First-principles data

Compound; Space group; Case; Method; Remark; Highest zone-center phonon [cm-1]
BaPb3O4; I4mm; uniaxial strain ε = +0.75% along [100]; PBEsol; without LO-TO splitting; 444